First-principles data

1. ZrNb2N3 (R32), neutral Nb vacancy (site 1 of 2), 48-atom cell: r2SCAN+SOC density of states N(E) averaged over approximately E_F ± 0.4 eV 0.354 states/eV per atom